First-principles data

We ran r²SCAN on a V_Si center in β-Si₃N₄ (total magnetic moment 1 μB for q = -1 and 0 μB for q = -2) (remark: such values missed their lab check) and found that its effective harmonic phonon energy of the q = -1 potential energy curve in the -1/-2 configuration coordinate diagram is 48 meV, its lattice relaxation energy in charge state -2, starting from the relaxed structure of charge state -1 is 0.87 eV, its Huang–Rhys factor S for relaxation in charge state -2 from the geometry of charge state -1 is 14, its effective harmonic phonon energy of the q = -2 potential energy curve in the -1/-2 configuration coordinate diagram is 55 meV and its FWHM at 0 K of the luminescence from electron capture by a centre of charge -1 is 0.62 eV. When Sr on Hf's site next to interstitial H in monoclinic HfO2 (space group P21/c) (net spin 1 μB at charge +2 and 0 μB at charge +1, in a metastable form at charge +1) is calculated with DD-r2SCAN (remark: such values missed their lab check), the effective harmonic phonon energy of the q = +2 potential energy curve in the +2/+1 configuration coordinate diagram is 26 meV, the lattice relaxation energy in charge state +1, starting from the relaxed structure of charge state +2 is 1.43 eV, the Huang–Rhys factor S for relaxation in charge state +1 from the geometry of charge state +2 is 43, the effective harmonic phonon energy of the q = +1 potential energy curve in the +2/+1 configuration coordinate diagram is 29 meV and the FWHM at 0 K of the luminescence from electron capture by a centre of charge +2 is 0.56 eV.